[r²SCAN+rVV10] β-Si3N4(0001) (NH2: 6.0 nm⁻², NH: 6.0 nm⁻²), band of the twist of SiH2 bonded to I and N (mixed with the bend of NH bonded to two Si; skeletal bend at SiH2 bonded to I and N; one mode per cell) at the reacting site after the step N-H* + SiH2I2 → N-SiH2I* + HI, cell covering 1.5 square nanometres (remark: not checked against measurements; the product may have lower forms): infrared intensity (per cell, field normal to the surface) = 30 km/mol
[r2SCAN meta-GGA] cubic niobium carbide (NbC) (Fm-3m, no. 225), (100)-oriented surface, Nb atom 0.18 Å beneath the outermost atom of a relaxed 1×1 slab, Nb–C-terminated on both sides, thickness 15.7 Å, interlayer spacing 2.24 Å at the cleavage plane: outward displacement from the bulk site = -0.17 Å, lateral displacement from the bulk site = 0.00 Å, Bader charge = 1.81 e, shortest Nb-C distance = 2.053 Å
[ωB97M-V/SMD//B3LYP-D4 with no outer waters] aqueous [WO2F2(OH)(H2O)]⁻, distorted octahedral, singlet: lowest Wiberg bond order from W to F = 0.45, highest Wiberg bond order from W to F = 0.56, lowest Wiberg bond order from W to oxo = 1.60, highest Wiberg bond order from W to oxo = 1.63, Wiberg bond order from W to hydroxide = 0.75, Wiberg bond order from W to water = 0.17
[scalar-relativistic MP2] pair of neutral V and Ga atoms in vacuum, spin-polarized (unrestricted), lowest state found (remark: unlike r2SCAN's): net number of unpaired spins (1.6 Å apart) = 0.00, net number of unpaired spins (2.2 Å apart) = 4
[ωB97M-V//ωB97X-D3(BJ)] gaseous WOCl3(NCMe), name: (acetonitrile)trichlorooxotungsten (remark: not checked against measurements): adiabatic ionization energy = 7.66 eV
[RPA@PBEsol//r²SCAN+rVV10] AlCl3 adsorbate on a hydroxylated α-Al2O3(0001) surface with a bridging OH coverage of 15.3 per nm², molecular adsorption, coverage 0.73 nm⁻² (remark: not checked against measurements; counts from the monomer, though the vapour can be largely dimers): adsorption energy (negative if bound) = -2.24 eV
[RPBE//rev-vdW-DF2] surface reaction Ti(NH2)Cl_ads → Ti(NH2)_ads + Cl_ads on TiN(100), N/Ti termination (remark: this method puts whole depositions too far uphill): reaction energy (each species adsorbed separately) = 1.49 eV
[ωB97M-V//ωB97X-D3(BJ)] gas-phase encounter complex of C6H5NH2 and Si(NH2)(OSiH3)3 leading to NH3 and Si(OSiH3)3(NHC6H5), singlet; second reactant: a molecular model of an amino group on oxide; surface modeled: silicon oxynitride (remark: not checked against measurements): enthalpy at 298 K relative to the separated reactants = -29.7 kJ/mol
[RPBE + dilute-defect thermodynamics] hexagonal pentatitanium trisilicide (Ti5Si3) (P63/mcm, no. 193), Si-rich by 0.2 at.% (remark: the same calculation in r2SCAN missed its lab check on diffusion in compounds): effective activation energy at 300 °C of diffusion by the Si vacancy, formation plus migration (along c) = 5.54 eV, effective activation energy at 300 °C of diffusion by the Ti vacancy, formation plus migration (along c) = 3.13 eV, effective activation energy at 300 °C of diffusion by the Ti antisite-vacancy pair, formation plus migration (along c) = 9.12 eV, effective activation energy at 300 °C of diffusion by the divacancy, formation plus migration (along c) = 5.64 eV, effective activation energy at 300 °C of diffusion by the Si interstitial, formation plus migration (along c) = 2.37 eV, effective activation energy at 300 °C of diffusion by the Ti interstitial, formation plus migration (along c) = 4.14 eV
[LAK + defect scattering theory] cubic nickel monoaluminide (NiAl) (Pm-3m, no. 221), Ga(Al) (remark: not checked against measurements): residual resistivity in the dilute limit = 0.093 μΩ cm per at.%
[r²SCAN on HSE06 geometries] gallium phosphide (GaP), v(Ga)-v(P), charge -3, spin 1/2, about Cs symmetry, nucleus: Ga with 3 P at 2.39 to 2.41 Å, with the most spin: net spin on the atom (in its Voronoi cell) = 0.406 electrons
[r2SCAN meta-GGA] a-In–Ga–Zn–O with cation ratio In:Ga:Zn = 3:2:1, In atom (bonded to 5 O at 2.06 to 2.30 Å), quenched structure 1, no defects (remark: such values missed their lab check, which had only other elements; a learned potential made the glass): quadrupole coupling C_Q of ¹¹⁵In = -153 MHz, field-gradient asymmetry η = 0.82
[rev-vdW-DF2//r²SCAN+rVV10] model native oxide of Cu: Cu2O(100), bridging OH coverage 5.6 per nm², HfCl4 adsorbed on a full inhibitor layer of butanethiol (bound by BuSH + OH* → C4H9S* + H2O; 5.6 per nm²), less one molecule per cell,, cell footprint 1.43 nm² (remark: not checked against measurements): molecular adsorption energy (negative if bound) = -0.36 eV
[HSE06 hybrid DFT] O vacancy near the interface of a Hf0.5Zr0.5O2 and SiO2 bilayer on Si(001), Hf0.5Zr0.5O2 outermost, 4.7 Å into the amorphous Hf0.5Zr0.5O2 from interface 3, the second interface of SiO2 with Hf0.5Zr0.5O2, at a site bonded to 2 Hf + 1 Zr, Fermi level at the VBM of Si, against O2 molecules (remark: one site in one model; includes a wider rearrangement of the stack; not converged with the cell's size; not checked against measurements): formation energy (charge +1) = 5.76 eV
[ωB97M-V//ωB97X-D3(BJ)] the gas-phase dissociation AlPhCl⁺ → AlCl + Ph⁺ (remark: not checked against measurements): dissociation energy at 0 K = 3.14 eV
[r2SCAN meta-GGA] a-InGaZnO4, In atom (bonded to 6 O; 3.39 Å from the defect) at interstitial H (charge -1; as H on metal; nearest metals Ga at 1.7 Å, Zn at 1.8 Å, Ga at 2.9 Å, Zn at 2.9 Å and Ga at 3.2 Å) (remark: not checked against measurements; a learned potential made the glass; usually not the lowest form at this charge; without the cell's charged background, about 0.2 eV higher per unit of positive charge; with the core hole its sign may differ): initial-state In 1s binding-energy shift (relative to its element's mean in the defect-free film) = -0.01 eV, initial-state In 1s binding-energy shift (relative to the same atom without the defect) = -0.04 eV
[DFT-LDA] t-phase (P42/nmc) Hf0.5Zr0.5O2 with Y and Ga dopants on 6.25% and 6.25% of the cation sites and compensating vacancies on 3.12% of the O sublattice, unstressed, disorder represented by a single Hf14Zr14Y2Ga2O62 quasirandom cell (remark: not checked against measurements): shortest edge of the pseudocubic cell = 5.026 Å, middle edge of the pseudocubic cell = 5.040 Å, longest edge of the pseudocubic cell = 5.082 Å
[RPBE on rescaled r²SCAN geometries] Rh (Fm-3m), free-standing 1.14 nm thick (100) film, 6 atomic layers, with 6.9 N atoms/nm² adsorbed in an ordered layer on the top face, 300 K, current along [011] (remark: not checked against measurements): ballistic conductance per width (Fermi level shifted by -0.2 eV) = 18.9 G₀/nm, ballistic conductance per width (Fermi level shifted by -0.1 eV) = 19.0 G₀/nm, ballistic conductance per width (Fermi level shifted by +0.1 eV) = 19.8 G₀/nm, ballistic conductance per width (Fermi level shifted by +0.2 eV) = 18.8 G₀/nm
[DD-PBE0 on HSE06 geometries] gallium arsenide (GaAs), N(As)-v(As), charge 0, spin 1/2, about C1 symmetry, nucleus: Ga with 1 N at 2.07 Å and 2 As at 2.56 Å, with the most spin (remark: this charge is never the stable one; the isotropic part lacks core polarization): isotropic ⁶⁹Ga hyperfine coupling a = 2142 MHz, axial ⁶⁹Ga hyperfine coupling b (A∥ = a + 2b) = 57.0 MHz
[binary-encounter-Bethe (BEB) theory on Hartree-Fock orbitals with an ωB97M-V threshold] gaseous TiOBr2, name: dibromooxotitanium (remark: not checked against measurements; Hartree-Fock's electronic state may differ from DFT's): electron-impact ionization rate coefficient (Maxwellian electrons, kT = 2 eV) = 2.3e-16 m³/s, electron-impact ionization rate coefficient (Maxwellian electrons, kT = 3 eV) = 2.2e-15 m³/s, electron-impact ionization rate coefficient (Maxwellian electrons, kT = 5 eV) = 1.6e-14 m³/s, electron-impact ionization rate coefficient (Maxwellian electrons, kT = 10 eV) = 8.5e-14 m³/s
[r²SCAN + transition-state theory with a kT/h prefactor] missing O atom near the interface of amorphous Al2O3 with amorphous InGaZn4O7, 6.4 Å into the amorphous InGaZn4O7 from interface 1, total charge +1, reaction: H in the O vacancy → the vacancy + H on a nearby anion (remark: one path at one site in one model; not checked against measurements): log10 of the zero-point-corrected forward rate per second (at 125 °C) = 1.4, log10 of the zero-point-corrected forward rate per second (at 400 °C) = 6.3
[RPBE] Mo(110)/bcc-Ta(110) (coincidence interface, interfacial solute: O), one solute per 0.63 nm² of interface, lattice-matched at 9:8 surface cells with a 19.5° twist, mismatch strain of 1.1% and 1.1% taken up by Ta (remark: the same calculation in r2SCAN missed its lab check; an idealized interface, with no sites tried inside the Ta; an atom of the conductor has entered the other material): Rice-Wang change in the work of separation per solute atom (negative if embrittling) (solute on the Mo fracture surface) = -1.75 eV
[transition-state theory on ωB97M-V//PBE0-D3(BJ)] the gas-phase reaction P(OiPr)3 + NH3 → P(NH2)(OiPr)2 + iPrOH (remark: not checked against measurements; the barrier from the reactants' complex may be much higher): log10 of the rate per molecule in s⁻¹ under 100 Pa of the co-reactant (200 °C) = -21.8, log10 of the rate per molecule in s⁻¹ under 100 Pa of the co-reactant (300 °C) = -17.7, log10 of the rate per molecule in s⁻¹ under 100 Pa of the co-reactant (400 °C) = -14.7
[transition-state theory on rev-vdW-DF2//r²SCAN+rVV10] clean Cu(111) surface, reaction CF3C2H4SH → C3H4F3S* + H* (by C-H scission), 0.88 nm² supercell, gas pressure 10 Pa (remark: this method missed its lab check on sticking probabilities; assumes that the H is carried off; with estimated vibrations): log10 of the net rate per site in s⁻¹, ignoring competing reactions (150 °C) = -8.9, log10 of the net rate per site in s⁻¹, ignoring competing reactions (250 °C) = -7.3, log10 of the net rate per site in s⁻¹, ignoring competing reactions (350 °C) = -6.2, log10 of the net rate per site in s⁻¹, ignoring competing reactions (450 °C) = -5.3
[HSE06 hybrid DFT] defect complex of an oxygen vacancy and an added chlorine atom near the a-SiO2/a-InGaZnO4 heterointerface, at a depth of 0.3 Å in amorphous SiO2 from interface 1 (remark: one site in one model; not checked against measurements): binding energy (positive if bound) relative to a free Cl atom (charge +1 before and after) = 3.44 eV
[HSE06 (relaxed in HSE06) + transition-state theory with r²SCAN prefactors] H_i in a-In-Ga-Zn-O (In:Ga:Zn = 1:1:2), 162-atom cell, configuration 5 (remark: a learned potential made the glass; the activation energy is too high, to judge by measurements): log10 of the defect's diffusivity in cm²/s (charge +1, at 100 °C) = -18.9, log10 of the defect's diffusivity in cm²/s (charge +1, at 200 °C) = -15.2, log10 of the defect's diffusivity in cm²/s (charge +1, at 300 °C) = -12.8, log10 of the defect's diffusivity in cm²/s (charge +1, at 400 °C) = -11.1
[r2SCAN meta-GGA] V_O in a-In-Zn-O (In:Zn = 1:5), 24 sampled electron trap sites, E_F at the CBM (remark: a learned potential made the glass; not checked against measurements): share of sites whose stable charge is +2 = 100 %
[harmonic transition-state theory on optB88-vdW//rev-vdW-DF2] Mo(PF)F* dissociation into MoF* and PF* on Mo(110) (remark: the same calculation in rev-vdW-DF2 missed its lab check on barriers): log10 of the forward rate constant in s⁻¹ (200 °C) = 3.9, log10 of the forward rate constant in s⁻¹ (300 °C) = 5.5, log10 of the forward rate constant in s⁻¹ (400 °C) = 6.6, log10 of the backward rate constant in s⁻¹ (300 °C, per site at unit coverages) = 6.2
[r²SCAN (VASP)] hexagonal silicon carbide (SiC) (P63mc, no. 186), Na interstitial at SF(4,1) on (0001), 4H polytype, Zhdanov notation read toward the Si face, charge state +1, relative to its most stable bulk site on the lower-energy side of the polar fault (remark: not checked against measurements; uncertain by about 0.005 eV from the potential step across the fault): site energy (0.9 Å from the fault's middle towards the anion face, beside 4 C) = 1.469 eV, site energy (0.9 Å from the fault's middle towards the cation face, beside 4 Si and 6 C) = 1.894 eV, site energy (1.6 Å from the fault's middle towards the cation face, beside 4 C) = 1.514 eV, site energy (1.6 Å from the fault's middle towards the anion face, beside 4 Si and 6 C) = 1.850 eV, site energy (3.5 Å from the fault's middle towards the anion face, beside 4 C) = 1.417 eV, site energy (3.7 Å from the fault's middle towards the cation face, beside 3 C and 3 Si) = 0.115 eV
[r²SCAN+rVV10//rev-vdW-DF2] CH3Br adsorbed on the silicon-terminated (021) face of the C49 polymorph of TiSi2 (a axis shortest, b axis longest) (remark: the same calculation in rev-vdW-DF2 missed its lab check on binding energies): harmonic free energy of adsorption at 10 Pa (200 °C) = 0.74 eV, harmonic free energy of adsorption at 10 Pa (300 °C) = 0.96 eV, harmonic free energy of adsorption at 10 Pa (400 °C) = 1.17 eV
[ωB97M-V/C-PCM//B3LYP-D4] Si–N bond scission by aqueous HF/CH3COOH in the SiN_x model cluster Si(NH2)3-NHSiH3, 3 extra explicit H2O, [preassociated etchant] = 1 M, associative alternative to the lowest-energy path found (remark: this method missed its lab check; ωB97M-V's Si-N barriers are far below those from measured etch rates): Gibbs energy barrier at 25 °C (largest rise from the reactants or any minimum reached first) = 56.1 kJ/mol
[DFT-LDA] polar Pca2₁ ZrO2 with cation-site Ta and anion-site N fractions of 6.25% and 3.12% respectively, stress-free, one Zr30Ta2O62N2 SQS, monodomain, 1 = long axis, 3 = polarization direction with fluorite as the nonpolar reference (remark: not checked against measurements): piezoelectric constant e33 = -1.68 C/m², piezoelectric constant e31 = -1.36 C/m², piezoelectric constant e32 = -1.75 C/m², piezoelectric constant e15 = -0.24 C/m², piezoelectric constant e24 = 0.82 C/m²